DFT results

| Crystal | Case | Theory | Remark | Thermochemical reaction threshold ΔE(0 K) [eV] |
|---|---|---|---|---|
| gas-phase ion-pair formation e⁻ + CF3COMe → CF3C(O)CH2⁺ (rearranged) + H⁻ + e⁻ | parent molecule: 1,1,1-trifluoroacetone | r2SCAN-D4//ωB97X-D3(BJ) | not checked against measurements | 12.92 |
| gas-phase dissociative electron attachment e⁻ + norbornadiene → C7H7⁻ (SMILES C1=CC2C=C[C]1C2) + H | parent molecule: bicyclo[2.2.1]hepta-2,5-diene | ωB97M-V//ωB97X-D3(BJ) | not checked against measurements | 4.02 |
| gas-phase dissociative electron attachment e⁻ + GeH3(iPr) → GeH3 + iPr⁻ | - | PBE0-D3(BJ)//ωB97X-D3(BJ) | not checked against measurements | 3.30 |
| gas-phase dissociative ionization e⁻ + Htfac → CH3C(O)CHC(CF2)OH⁺ + F + 2 e⁻ | parent molecule: trifluoroacetylacetone (enol) | ωB97M-V//ωB97X-D3(BJ) | - | 12.89 |